Simulation summary

optB88-vdW//r2SCAN+rVV10 predicts that the reaction RuO4 → RuO4* (between the inhibitors) at a full inhibitor layer of butanal (bound by butanal → C4H7O* + ½ H2; 3.8 per nm²) on clean (0001) facet of Ru (1.57 nm² of surface per supercell) (remark: not checked against measurements; the inhibitors move aside, over an unknown barrier; the top may be a constrained point on the way into the layer) has a transition-state energy relative to the separated reactants of -0.47 eV.

B3LYP-D4/C-PCM with no outer waters gives [Pb(C₂O₄)(H₂O)₂] in aqueous solution (distorted seesaw, singlet, ligand bound by 2 carboxyl O; ligand, in any protonation state: oxalate) a shortest distance from Pb to a coordinated carboxyl O atom of 2.362 angstrom, a longest bonded Pb–O(carboxy) distance of 2.417 angstrom, a shortest Pb–O(water) distance of 2.503 angstrom and a longest Pb–water bond distance of 2.648 angstrom.

r2SCAN+rVV10 predicts that a vacuum-separated HfO₂ (011) slab containing 16 cation layers and constructed from the monoclinic structure (space group P21/c) (no adsorbates) (remark: not checked against measurements) has a bond length averaged over cation layer 7 as counted from each of the two surfaces of 2.125 angstrom and a bond length averaged over cation layer 8 as counted from each of the two surfaces of 2.125 angstrom.

HSE06 on r2SCAN geometries predicts that an O atom (neighbours Ga at 1.92 Å (which has 4 O), Zn at 1.98 Å (4 O), Zn at 2.04 Å (4 O), In at 2.24 Å (4 O); 3.11 Å from the defect) at an O vacancy (charge +1; the missing O was bonded to 1 In, 1 Ga and 1 Zn; nearest metals In at 2.3 Å, Zn at 2.6 Å, Zn at 2.8 Å, Ga at 2.9 Å and In at 3.1 Å) in low-density a-InGaZnO₄ model with ρ = 5.24 g·cm⁻³ (remark: not checked against measurements; a learned potential made the glass; it may ionize in a larger cell; this form is never the stable one in HSE06) has an isotropic ¹⁷O hyperfine constant a_iso of -138 MHz, a smallest-magnitude principal component of the oxygen-17 hyperfine interaction of -127 MHz, a ¹⁷O hyperfine tensor eigenvalue of second-largest magnitude of -127 MHz and a ¹⁷O HFC tensor principal value of greatest magnitude of -159 MHz.

DFT (PBEsol) gives diffusion of the Si_Ga-V_Ga complex in monoclinic gallium sesquioxide (path: the lowest for long-range travel within one plane, charge -2) (remark: depends on the cell's size; a rival form or path lies close; not checked against measurements) a minimum eigenvalue of ΔP_ij = P_ij(saddle) − ⟨P_ij(ground state)⟩, averaged over orientations, P being the elastic dipole tensor (positive for expansion) of -3.9 eV, a middle principal value of the elastic dipole difference between the transition state and the orientational average of the ground state, positive for expansion of 2.2 eV and a highest principal value of the activation elastic dipole tensor (saddle point minus orientation-averaged ground state, positive for expansion) of 10.0 eV.

PW6B95-D3(BJ)//ωB97X-D3(BJ) predicts that the ligand-exchange reaction CpNi(allyl) + AlH(CH₃)₂ → CpNiH + Al(CH₂CHCH₂)(CH₃)₂ in the gas phase (remark: not checked against measurements) has a ΔH of reaction at 298 K of 76.4 kJ/mol.

ωB97M-V//ωB97X-D3(BJ) gives the gas-phase abstraction Ir(MeCp)(chd) + NH2 → Ir(cyclo[C(CH2)CHCHCHCH])(chd) + NH3 (chd: 1,3-cyclohexadiene) (remark: this method missed its lab check on activation energies) a doublet TS enthalpy relative to isolated reactants (T = 298 K) of 26.6 kJ/mol.

ωB97M-V/SMD//B3LYP-D4 predicts that H₃PO₄ attack on a Si(NH₂)₃-N(CH₃)SiH₃ cluster representing SiCN with Si–N bond rupture in aqueous medium (associative pathway, 3 additional explicit waters, etchant concentration 1 mol/L) (remark: this method missed its lab check; probably overstates the barrier, as another protonated group would leave first; ωB97M-V's Si-N barriers are far below those from measured etch rates) has a gas-phase electronic energy term in the Gibbs free energy barrier ΔG‡ at 25 °C of 120.1 kJ/mol, a continuum solvation term of the activation Gibbs energy ΔG‡ at 25 °C of -60.4 kJ/mol, a vibrational zero-point term in the activation Gibbs energy at T = 25 °C of -13.7 kJ/mol, a thermal enthalpy term in the activation free energy at 25 °C of -3.3 kJ/mol and an entropic contribution (−TΔS‡) to the Gibbs free energy of activation at 25 °C of 7.5 kJ/mol.

HSE06-D3(BJ)//r2SCAN+rVV10 gives the reaction MoF6 → MoF5* + F* (opening one of the surface's Si-N bonds) on OH- and NH-terminated β-Si₃N₄(0001) (6.0 OH/nm², 6.0 NH/nm²) (1.50 nm² of surface per supercell) (remark: r2SCAN+rVV10 missed its lab check on barriers; a lower path may exist; other bonds change too; the slab has a lower form) a transition-state energy relative to the separated reactants of 2.44 eV.

r2SCAN+rVV10//rev-vdW-DF2 predicts that the reaction CH3O* → CH3* + O* on Co/Si-terminated CoSi(100) (remark: the same calculation in rev-vdW-DF2 missed its lab check; the energy of spin polarization is rev-vdW-DF2's; the slab's lower magnetic state isn't used) has a barrier height from the adsorbed reactant to the transition state of 1.58 eV.

ωB97M-V//ωB97X-D3(BJ) gives the gas-phase DEA reaction RhOF₂ + e⁻ → RhF₂ + O⁻ (remark: not checked against measurements; unsure, as CCSD(T) disagrees) a 0 K thermochemical threshold energy of 1.32 eV.

transition-state theory on ωB97M-V//PBE0-D3(BJ) predicts that the gas-phase reaction TeH(NiPr2) → Te + HNiPr2 (remark: not checked against measurements; the products need a change of spin) has a common logarithm of the unimolecular rate coefficient in the high-pressure limit (s⁻¹), 200 °C of -2.6, a common logarithm of the unimolecular rate coefficient in the high-pressure limit (s⁻¹), 300 °C of 0.1 and a common logarithm of the unimolecular rate coefficient in the high-pressure limit (s⁻¹), 400 °C of 2.1.

ωB97M-V//ωB97X-D3(BJ) predicts that the gas-phase dissociation AlMe2F⁻ → AlMe2 + F⁻ (remark: not checked against measurements; the ion is at best metastable) has a reaction energy for dissociation at 0 K of 3.60 eV.

DFT (r2SCAN) gives a complex of an oxygen monovacancy and a magnesium monovacancy in B1 magnesium monoxide (lowest formation energy configuration for each q) (remark: the supercell may bias an open shell's anisotropy; not checked against measurements) a minimum dE_f/dε over defect orientations for biaxial tensile strain in the (001) plane, q = -1, E_F at the VBM of -78 meV/%, a maximum dE_f/dε over defect orientations for biaxial tensile strain in the (001) plane, q = -1, E_F at the VBM of -28 meV/%, a strain sensitivity of the defect formation energy under [110] uniaxial tensile stress, signed minimum over orientations (q = -1, Fermi level at VBM) of -37 meV/% and a formation energy change per unit tensile strain under [110] uniaxial stress, highest value over orientations, q = -1, E_F at the valence band maximum of -13 meV/%.

rev-vdW-DF2 predicts that the elementary step SiHCl* + * → SiH* + Cl* on Mo₃Si(110) with Si termination has a TS Si···Cl distance (bond cleavage) of 2.80 angstrom, a transition-state imaginary-mode wavenumber with immobile slab atoms, sign dropped of 156 cm⁻¹, a net QTAIM charge on the adsorbate in the transition state of -0.48 e and a ZPE correction to the forward barrier of -0.03 eV.

rev-vdW-DF2//r2SCAN+rVV10 predicts that the reaction O-H* + MoO2Cl2 → O-MoO2Cl* + HCl at a full inhibitor layer of butylphosphonic acid (bound by BuPO3H2 + OH* → PC4H10O3* + H2O; 3.4 per nm²), less one molecule per cell, on amorphous SiO₂ surface with an OH density of 4.1 nm⁻² (1.45 nm² of surface per supercell) (remark: not checked against measurements; one patch of a glass that a learned potential made; the slab has a lower form) has a reaction energy before product desorption, relative to the separated reactants of -0.12 eV.